Simulation summary

Bi7F9O6 [Aem2] by r²SCAN => electrons per atom (filled shells, F 2p) 5.6, band centre from the valence band top (filled shells, F 2p) -3.90 eV
LuNiSn4 [Cmmm] by r²SCAN => electrons per atom (filled shells, Sn 5s) 1.4, band centre from the Fermi level (filled shells, Sn 5s) -7.68 eV, electrons per atom (filled shells, Sn 5p) 2.7, band centre from the Fermi level (filled shells, Sn 5p) -3.59 eV
KRbSe4Te [Cm] by r²SCAN+rVV10 => electrons per atom (filled shells, Rb 4p) 6.0, band centre from the valence band top (filled shells, Rb 4p) -10.82 eV, electrons per atom (filled shells, K 3p) 6.0, band centre from the valence band top (filled shells, K 3p) -13.86 eV, electrons per atom (filled shells, Te 5s) 1.9, band centre from the valence band top (filled shells, Te 5s) -10.76 eV
CsSrCdF6 [Imma] by r²SCAN => electrons per atom (filled shells, Cs 5p) 6.0, band centre from the valence band top (filled shells, Cs 5p) -4.42 eV, electrons per atom (filled shells, Cd 4d) 9.7, band centre from the valence band top (filled shells, Cd 4d) -5.71 eV, electrons per atom (filled shells, F 2p) 5.7, band centre from the valence band top (filled shells, F 2p) -1.43 eV
CaO3Pd [P6322] by r²SCAN => electrons per atom (filled shells, Pd 4d) 7.9, band centre from the valence band top (filled shells, Pd 4d) -3.86 eV, electrons per atom (filled shells, O 2p) 5.0, band centre from the valence band top (filled shells, O 2p) -2.66 eV
La12Si5Zn [Immm] by r²SCAN => electrons per atom (filled shells, La 5d) 2.2, band centre from the Fermi level (filled shells, La 5d) -1.37 eV, electrons per atom (filled shells, La 4f) 0.1, band centre from the Fermi level (filled shells, La 4f) -1.10 eV, electrons per atom (filled shells, Zn 3d) 9.9, band centre from the Fermi level (filled shells, Zn 3d) -6.68 eV
MgO6SnTe [P321] by r²SCAN => electrons per atom (filled shells, Sn 5s) 0.6, band centre from the valence band top (filled shells, Sn 5s) -6.40 eV, electrons per atom (filled shells, Sn 5p) 0.9, band centre from the valence band top (filled shells, Sn 5p) -3.88 eV, electrons per atom (filled shells, Te 5s) 0.7, band centre from the valence band top (filled shells, Te 5s) -9.24 eV
ZrVIr [Amm2] by r²SCAN => electrons per atom (filled shells, Zr 4d) 3.1, band centre from the Fermi level (filled shells, Zr 4d) -2.15 eV, electrons per atom (filled shells, V 3d) 3.9, band centre from the Fermi level (filled shells, V 3d) -1.60 eV, electrons per atom (filled shells, Ir 5d) 7.9, band centre from the Fermi level (filled shells, Ir 5d) -3.58 eV
GaGePt2Y [P4/nmm] by r²SCAN => electrons per atom (filled shells, Y 4d) 2.0, band centre from the Fermi level (filled shells, Y 4d) -2.82 eV, electrons per atom (filled shells, Pt 5d) 8.9, band centre from the Fermi level (filled shells, Pt 5d) -4.09 eV, electrons per atom (filled shells, Ga 4s) 1.2, band centre from the Fermi level (filled shells, Ga 4s) -7.37 eV
AsBi3O7 [R3m] by r²SCAN => electrons per atom (filled shells, Bi 6s) 1.7, band centre from the valence band top (filled shells, Bi 6s) -8.16 eV, electrons per atom (filled shells, Bi 6p) 1.3, band centre from the valence band top (filled shells, Bi 6p) -3.66 eV, electrons per atom (filled shells, As 4s) 0.5, band centre from the valence band top (filled shells, As 4s) -8.95 eV
AgCs2O4Pd [Amm2] by r²SCAN => electrons per atom (filled shells, O 2p) 5.0, band centre from the valence band top (filled shells, O 2p) -2.74 eV
Au2Pd7Sr3 [R-3m] by r²SCAN => electrons per atom (filled shells, Pd 4d) 9.5, band centre from the Fermi level (filled shells, Pd 4d) -2.39 eV, electrons per atom (filled shells, Au 5d) 9.8, band centre from the Fermi level (filled shells, Au 5d) -4.24 eV
B3H16Li3N2 [P21] by r²SCAN => electrons per atom (filled shells, B 2p) 2.9, band centre from the valence band top (filled shells, B 2p) -1.45 eV, electrons per atom (filled shells, N 2p) 3.9, band centre from the valence band top (filled shells, N 2p) -3.84 eV, electrons per atom (filled shells, H 1s) 0.9, band centre from the valence band top (filled shells, H 1s) -3.01 eV
LaSi6Sr2 [P6/mmm] by r²SCAN => electrons per atom (filled shells, La 5d) 2.4, band centre from the Fermi level (filled shells, La 5d) -2.29 eV, electrons per atom (filled shells, La 4f) 0.2, band centre from the Fermi level (filled shells, La 4f) -1.24 eV, electrons per atom (filled shells, Si 3p) 3.1, band centre from the Fermi level (filled shells, Si 3p) -3.78 eV
Cl2F4Rb2Ru [C2/m] by r²SCAN+rVV10 => electrons per atom (filled shells, Rb 4p) 6.0, band centre from the valence band top (filled shells, Rb 4p) -9.66 eV, electrons per atom (filled shells, Ru 4d) 5.8, band centre from the valence band top (filled shells, Ru 4d) -3.82 eV, electrons per atom (filled shells, Cl 3p) 5.5, band centre from the valence band top (filled shells, Cl 3p) -2.74 eV
MnRuSiTi [F-43m] by r²SCAN => electrons per atom (filled shells, Si 3p) 3.0, band centre from the Fermi level (filled shells, Si 3p) -4.46 eV
NiVTe2 [Cmce] by r²SCAN+rVV10 => electrons per atom (filled shells, Ni 3d) 8.9, band centre from the Fermi level (filled shells, Ni 3d) -2.24 eV, electrons per atom (filled shells, V 3d) 3.9, band centre from the Fermi level (filled shells, V 3d) -1.84 eV, electrons per atom (filled shells, Te 5s) 1.8, band centre from the Fermi level (filled shells, Te 5s) -11.78 eV
Mg5Si3 [P4/ncc] by r²SCAN => electrons per atom (filled shells, Si 3p) 4.1, band centre from the Fermi level (filled shells, Si 3p) -2.89 eV
GaIrNbNi [I-4m2] by r²SCAN => electrons per atom (filled shells, Nb 4d) 4.3, band centre from the Fermi level (filled shells, Nb 4d) -3.38 eV, electrons per atom (filled shells, Ni 3d) 8.8, band centre from the Fermi level (filled shells, Ni 3d) -2.39 eV, electrons per atom (filled shells, Ir 5d) 7.9, band centre from the Fermi level (filled shells, Ir 5d) -3.63 eV
IrPtTi2 [Cmmm] by r²SCAN => electrons per atom (filled shells, Ti 3d) 2.8, band centre from the Fermi level (filled shells, Ti 3d) -2.34 eV, electrons per atom (filled shells, Ir 5d) 8.0, band centre from the Fermi level (filled shells, Ir 5d) -3.24 eV, electrons per atom (filled shells, Pt 5d) 8.9, band centre from the Fermi level (filled shells, Pt 5d) -4.36 eV
AgAuHfZn [F-43m] by r²SCAN => electrons per atom (filled shells, Zn 3d) 9.9, band centre from the Fermi level (filled shells, Zn 3d) -7.63 eV
H2PoRa2 [I4/mmm] by r²SCAN+rVV10 => electrons per atom (filled shells, H 1s) 1.7, band centre from the valence band top (filled shells, H 1s) -1.85 eV, electrons per atom (filled shells, Po 6p) 5.4, band centre from the valence band top (filled shells, Po 6p) -0.83 eV
Pd3SbTi2 [C2/m] by r²SCAN => electrons per atom (filled shells, Ti 3d) 2.8, band centre from the Fermi level (filled shells, Ti 3d) -2.03 eV, electrons per atom (filled shells, Pd 4d) 9.3, band centre from the Fermi level (filled shells, Pd 4d) -3.74 eV, electrons per atom (filled shells, Sb 5s) 1.5, band centre from the Fermi level (filled shells, Sb 5s) -10.59 eV
CaF10Hg4 [I4/m] by r²SCAN => electrons per atom (filled shells, Hg 5d) 9.9, band centre from the valence band top (filled shells, Hg 5d) -3.25 eV, electrons per atom (filled shells, F 2p) 5.7, band centre from the valence band top (filled shells, F 2p) -2.04 eV